BiSbSe$_{3}$, atomically thin sheet; RPBE (remark: doubtful); valence band maximum below the vacuum level: 5.75 eV
ordered WS$_{0.5}$Se$_{1.5}$, atomically thin sheet, +2% in-plane uniaxial strain perpendicular to the shortest lattice vector; r²SCAN (remark: doubtful); valence band maximum below the vacuum level: 5.33 eV
Bi$_{2}$ScSbSe$_{2}$Te$_{4}$, atomically thin sheet; HSE06 (remark: doubtful); valence band maximum below the vacuum level: 5.79 eV
Bi, sheet; HSE06@PBE; valence band maximum below the vacuum level: 4.41 eV
GeBiSbS$_{4}$, atomically thin sheet; PBE; valence band maximum below the vacuum level: 5.90 eV
ordered Hf$_{0.25}$Zr$_{0.75}$Se$_{1.5}$S$_{0.5}$, atomically thin sheet; PBEsol; valence band maximum below the vacuum level: 5.64 eV
Bi$_{3}$ScSe$_{3}$Te$_{3}$, atomically thin sheet; WC (remark: doubtful); valence band maximum below the vacuum level: 5.82 eV
GeSe, atomically thin sheet; PW91; valence band maximum below the vacuum level: 4.61 eV
InS, atomically thin sheet; PBE; valence band maximum below the vacuum level: 6.35 eV
ordered ZrS$_{1.25}$Se$_{0.75}$, atomically thin sheet; LDA; valence band maximum below the vacuum level: 6.05 eV
GeCrTe$_{3}$, atomically thin sheet; LDA; valence band maximum below the vacuum level: 5.20 eV
CoCrCl$_{6}$, atomically thin sheet; PBEsol; valence band maximum below the vacuum level: 6.42 eV
GeBiSbTe₄, isolated sheet, in-plane uniaxial ε = +4%, ⊥ shortest lattice translation; PBE; valence band maximum below the vacuum level: 5.04 eV
WSeTe, sheet, +0.5% biaxial strain in its plane; PBEsol (remark: doubtful); valence band maximum below the vacuum level: 5.35 eV
ordered Mo$_{0.5}$W$_{0.5}$S$_{2}$, atomically thin sheet, +1.5% in-plane uniaxial strain perpendicular to the shortest lattice vector; LAK; valence band maximum below the vacuum level: 6.02 eV
MgBi$_{2}$Se$_{4}$, atomically thin sheet; r²SCAN; valence band maximum below the vacuum level: 5.29 eV
ZrSn$_{3}$S$_{4}$Se$_{4}$, atomically thin sheet; revPBE (remark: doubtful); valence band maximum below the vacuum level: 5.98 eV
GeS$_{2}$, atomically thin sheet; HSE06; valence band maximum below the vacuum level: 6.44 eV
GeSn$_{2}$S$_{3}$Se$_{3}$, atomically thin sheet; r²SCAN (remark: doubtful); valence band maximum below the vacuum level: 6.57 eV
ordered Sn$_{0.5}$Ge$_{0.5}$Se, atomically thin sheet, under an in-plane biaxial strain of +1.5%; LDA; valence band maximum below the vacuum level: 4.99 eV
SnBiSbTe$_{4}$, atomically thin sheet, +1% in-plane uniaxial strain perpendicular to the shortest lattice vector; PBE; valence band maximum below the vacuum level: 5.13 eV
GeBi$_{2}$Te$_{4}$, atomically thin sheet, under an in-plane biaxial strain of +3%; LDA (remark: doubtful); valence band maximum below the vacuum level: 5.67 eV
SnI2, sheet; HSE06@PBE; valence band maximum below the vacuum level: 6.15 eV
Bi$_{2}$SeTe$_{2}$, atomically thin sheet; PBEsol; valence band maximum below the vacuum level: 5.42 eV